## Pb2SnRuO6 [P4/mmm]
LDA results
DOS within ~0.2 eV of E_F: 0.395 states/eV per atom
spin polarization around the Fermi energy: 12.55 %
maximum atom-resolved spin moment: 0.626 μB

## TaNbSe5 [Pm]
TPSS results
DOS within ~0.2 eV of E_F: 0.606 states/eV per atom

## C15 ScAl2 [Fd-3m], at 3 GPa
PBE results
DOS within ~0.2 eV of E_F: 0.598 states/eV per atom

## La2Mn2I [P-6m2]
PBE results
DOS within ~0.2 eV of E_F: 1.086 states/eV per atom

## LuVO3 [Imma]
PBEsol results
DOS within ~0.2 eV of E_F: 0.536 states/eV per atom
spin polarization around the Fermi energy: 99.38 %
maximum atom-resolved spin moment: 1.729 μB
lab value: LuVO3 (distorted perovskite, Pnma): ordered moment 1.18 μB (for V, 4.2 K, neutron diffraction)

## VSi3C4 [P3m1]
PBEsol results
DOS within ~0.2 eV of E_F: 0.286 states/eV per atom
spin polarization around the Fermi energy: -24.77 %
maximum atom-resolved spin moment: 0.398 μB

## HfCo2 [Fd-3m]
r2SCAN results
DOS within ~0.2 eV of E_F: 0.485 states/eV per atom
spin polarization around the Fermi energy: -1.16 %
maximum atom-resolved spin moment: 1.342 μB

## Ba2RuNbO6 [P4/mmm], ε_biax = +3% in the (110) plane
LDA (VWN) results
DOS within ~0.2 eV of E_F: 0.437 states/eV per atom
spin polarization around the Fermi energy: -2.65 %
maximum atom-resolved spin moment: 0.358 μB

## Ge3Sn2C3 [P3m1], pressurized to 2 GPa
PBEsol results
DOS within ~0.2 eV of E_F: 0.310 states/eV per atom

## TaNbC2 [P-6m2]
WC results
DOS within ~0.2 eV of E_F: 0.432 states/eV per atom
average Fermi velocity: 6.123 10⁵ m/s

## IrCo2 [P-3m1], at 20 GPa
PBE results
remark: not the ground state
DOS within ~0.2 eV of E_F: 1.271 states/eV per atom
average Fermi velocity: 3.337 10⁵ m/s
spin polarization around the Fermi energy: -11.86 %
maximum atom-resolved spin moment: 1.521 μB

## ordered Hf0.25Zr0.5Ti0.25N [Pmm2], ε_biax = +3% in the (001) plane
PBEsol results
DOS within ~0.2 eV of E_F: 0.370 states/eV per atom
elastic strain energy: 31.31 meV/atom
mean biaxial stress (tension positive): 14.66 GPa

## B2 LaTe
PBEsol results
DOS within ~0.2 eV of E_F: 0.962 states/eV per atom
average Fermi velocity: 3.941 10⁵ m/s
VRH shear modulus G: 35.04 GPa
VRH-averaged elastic modulus E: 89.27 GPa
ΔE relative to the B1 phase: 86.41 meV/atom
polycrystalline Poisson's ratio ν (Hill average): 0.274

## Sr2TiRuO6 [P4/mmm]
LDA results
DOS within ~0.2 eV of E_F: 0.352 states/eV per atom

## YGa3N4 [Cmmm], on the lattice of YSc3N4
PBE results
remark: doubtful
DOS within ~0.2 eV of E_F: 0.107 states/eV per atom

## MnZn3 [Pm-3m]
BLYP results
remark: not the ground state
DOS within ~0.2 eV of E_F: 0.594 states/eV per atom
average Fermi velocity: 4.954 10⁵ m/s
spin polarization around the Fermi energy: -33.52 %
maximum atom-resolved spin moment: 2.869 μB
lab value: MnZn3 (α): ordered moment 2.5 μB (for Mn, neutron diffraction)